(336̄1) twin GB in MoP (WC prototype) by r²SCAN + Landauer transport (remark: this method missed its lab check on pure metals' clean boundaries) -> RA product 2.61 fΩ m², ⟨R⟩, average electron reflection probability 61.2 %, conductance per area from the Landauer formula 0.2348 ×10¹⁵ S/m²
the (321) twin boundary in C11b MoSi2 by LAK + Landauer transport (remark: the same calculation in r2SCAN missed its lab check on pure metals' clean boundaries; sensitive to the cell, as the crystal has few channels; may not be converged) -> RA product 42.1 fΩ m², ⟨R⟩, average electron reflection probability 81.7 %, conductance per area from the Landauer formula 0.01938 ×10¹⁵ S/m²
asymmetric 43.2° grain boundary (5 -8 4)/(-10 -2 1) (Σ35) in bcc Mo by LAK + Landauer transport (remark: the same calculation in r2SCAN missed its lab check) -> RA product 0.999 fΩ m², mean electron reflection probability for incidence from the (5 8̄ 4) grain 53.3 %, mean electron reflection probability for incidence from the (1̄0 2̄ 1) grain 54.7 %, conductance per area from the Landauer formula 0.5409 ×10¹⁵ S/m²
asymmetric 54.0° grain boundary (-2 -11 8)/(-4 -1 2) (Σ63) in fcc Rh by r²SCAN + Landauer transport (remark: this method missed its lab check; a form of nearly equal energy has another resistance) -> RA product 0.450 fΩ m², mean electron reflection probability for incidence from the (2̄ 1̄1 8) grain 50.9 %, mean electron reflection probability for incidence from the (4̄ 1̄ 2) grain 51.5 %, conductance per area from the Landauer formula 1.139 ×10¹⁵ S/m²
Al-terminated θ-CuAl2(110) / 2 atomic planes of rock-salt TiN(001) / Al-terminated θ-CuAl2(110) junction, lowest layer named first, shared in-plane supercell holding 5:12:5 surface cells, peak strain 2.8%, angle between close-packed rows across the lower interface 16°, across the upper 16° by LAK + Landauer transport (remark: the same calculation in r2SCAN missed its lab check on sharp joins of pure metals; an idealized interface; may not be converged) -> RA product 2.92 fΩ m², ⟨R⟩, average electron reflection probability 71.9 %, conductance per area from the Landauer formula 0.2463 ×10¹⁵ S/m²
the fcc Cu(111) / fcc Ir(111) junction, listed from the bottom up, matched at 16:13 surface cells, strained by up to 1.6%, each crystal's close-packed rows turned from the last one's by 14° by PBEsol + Landauer transport (remark: the same calculation in r2SCAN missed its lab check; an idealized interface) -> RA product 0.572 fΩ m², average reflection probability R for electrons incident from the lower Cu side 30.4 %, R̄ (incident from top Ir) 58.4 %, conductance per area from the Landauer formula 0.7767 ×10¹⁵ S/m²
[12̄10] symmetric tilt grain boundary with boundary plane (202̄5) in hcp Os by LAK + Landauer transport (remark: the same calculation in r2SCAN missed its lab check; a lower structure may exist; may depend on the cell's size) -> RA product 0.868 fΩ m², ⟨R⟩, average electron reflection probability 55.6 %, conductance per area from the Landauer formula 0.6405 ×10¹⁵ S/m²
rock-salt TiN(001) / CsCl-type RuAl(110) junction, from bottom to top, interface supercell of 4:3 surface cells, strain no more than 2.9%, close-packed rows 11° off those of the crystal before by r²SCAN + Landauer transport (remark: this method missed its lab check on sharp joins of pure metals; an idealized interface; it has moments that may be an artifact) -> RA product 2.11 fΩ m², average interface reflection coefficient for electrons coming from the TiN below 69.7 %, mean reflection probability, electrons incident from upper RuAl 74.7 %, conductance per area from the Landauer formula 0.3416 ×10¹⁵ S/m²
stack of fcc rhodium (111) topped by C40-phase VSi₂ (0001), listed bottom to top, 3:1 surface-cell match, strain ≤ 1.4%, close-packed rows parallel by PBEsol + Landauer transport (remark: the same calculation in r2SCAN missed its lab check on sharp joins of pure metals; an idealized interface) -> RA product 1.97 fΩ m², average reflection probability R for electrons incident from the lower Rh side 87.0 %, mean reflection probability, electrons incident from upper VSi₂ 28.2 %, conductance per area from the Landauer formula 0.2927 ×10¹⁵ S/m²
asymmetric 61.9° grain boundary (1 -5 5)/(-7 -1 1) (Σ17) in CsCl-type RhAl by LAK + Landauer transport (remark: the same calculation in r2SCAN missed its lab check on pure metals' clean boundaries; a form of nearly equal energy has another resistance) -> RA product 6.80 fΩ m², mean electron reflection probability for incidence from the (1 5̄ 5) grain 73.0 %, mean electron reflection probability for incidence from the (7̄ 1̄ 1) grain 75.5 %, conductance per area from the Landauer formula 0.1092 ×10¹⁵ S/m²
the asymmetric 52.2° grain boundary (5 -11 3)/(-5 -9 7) (Σ31) in CsCl-type NiAl by LAK + Landauer transport (remark: the same calculation in r2SCAN missed its lab check on pure metals' clean boundaries; may depend on the cell's size; a form of nearly equal energy has another resistance) -> RA product 0.731 fΩ m², mean electron reflection probability for incidence from the (5 1̄1 3) grain 42.2 %, mean electron reflection probability for incidence from the (5̄ 9̄ 7) grain 44.4 %, conductance per area from the Landauer formula 0.5920 ×10¹⁵ S/m²
Ru/a-RuO₂/Ru junction with an approximately 7 Å film of melt-quenched RuO₂ between hcp Ru(0001) slabs, lowest total energy among 3 small samples, stack order bottom → top, close-packed rows aligned parallel by r²SCAN + Landauer transport (remark: this method missed its lab check on sharp joins of pure metals; a learned potential made the glass; the film has reacted with the leads) -> RA product 3.84 fΩ m², ⟨R⟩, average electron reflection probability 86.7 %, conductance per area from the Landauer formula 0.2256 ×10¹⁵ S/m²